Calculated properties

C4H5NO4S (#2) by r²SCAN+rVV10 => Voigt–Reuss–Hill shear modulus 6.27 GPa, Hill-averaged Young's modulus 16.31 GPa, Poisson's ratio ν_H in the Hill approximation 0.301